DFT results

Crystal, Symmetry, Case, Theory, Result
Ca3Mg6SbP2As3, P31m, -, DFT (LDA), conduction-band effective mass 0.35 m_e
CaAuAl, P4/nmm, -, PET-OMAD-S (machine-learned potential), K0 63 GPa
CuAuO2, P63/mmc, "(10-10) surface, 10.3 Å film", DFT-HSE06, total magnetic moment per atom 0.10 μB per atom
BaHfAs2, R-3m, -, WC, N(E) within ~0.4 eV of EF 0.204 states/eV per atom
ZrTi6Sb6, P6/mmm, "(10-11) surface, 12.9 Å film", vdW-DF2, N(E) within ~0.2 eV of EF 0.763 states/eV per atom
Cu4GaTe5 (11-20) surface, R3m, d_slab = 8.3 Å, r²SCAN+SOC, N(E) within ~0.2 eV of EF 0.495 states/eV per atom
Sr2N2F, C2/c, -, DFT-r2SCAN, N(E) within ~0.2 eV of EF 0.311 states/eV per atom
YAg8Al4, C2/m, "lithium-on-silver substitution (Li_Ag) (12-fold site), 1 in every 16 substituted", DFT-PBEsol, energy of substitution -0.12 eV
Cs2PtI2Br2, Pmm2, -, PET-OMat-S (machine-learned potential), V/N 49.3 Å³ per atom
bcc V, -, -, WC, N(E) within ~0.4 eV of EF 1.648 states/eV per atom
NbIrCuAl (110) surface, F-43m, d_slab = 8.7 Å, DFT-HSE06, calculated band gap 0.00 eV
NaCrSe2, P-3m1, "nickel-on-chromium substitution (Ni_Cr), 1 in every 9 substituted", DFT-r2SCAN, a-axis length 3.741 Å; length of lattice vector c 6.830 Å; avg. dopant–NN distance (6 neighbors) 2.531 Å; ΔV/V (per-atom volumes) -0.551 %
stannite Cu2CdSiTe4 (100) surface, I-42m, d_slab = 15.2 Å, DFT-HSE06, calculated band gap 1.10 eV
Ba2CuN2, I4/mmm, "strontium-on-barium substitution (Sr_Ba), 1 in every 10 substituted", DFT-PBEsol, N(E) within ~0.4 eV of EF 0.562 states/eV per atom
Hf8C3N2, C2/m, "selenium-on-carbon substitution (Se_C) (site 2 of 2), 1 in every 6 substituted", r²SCAN+D3(BJ)+SOC, N(E) within ~0.4 eV of EF 0.434 states/eV per atom
Y3Au2Ga, P4/mmm, "neutral interstitial yttrium (Y_i), 24-site supercell", DFT-PBEsol, N(E) within ~0.4 eV of EF 0.629 states/eV per atom